compound, case, method, remark, "core-level Mo 3d5/2 binding energy (from the Fermi level, calibrated to one measured line) [eV]", core-level Mo 3d5/2 binding-energy shift (relative to the substrate's own line) [eV]
bare (110)-oriented molybdenum surface, "surface Mo atom (bonded to H and 10 Mo, and to C and Ru of the adsorbate; 0.1 Å above the adsorbate-free surface's top heavy atom) beside intact adsorbed (benzene)(1,3-cyclohexadiene)ruthenium, adsorbed at a surface density of 0.89 × 10¹⁴ per cm²", PBEsol ΔSCF on r2SCAN+rVV10 geometries, "its lab check passed, but had no case like this; partly dissociated, with a bond stretched by over 18%", 227.78, -0.11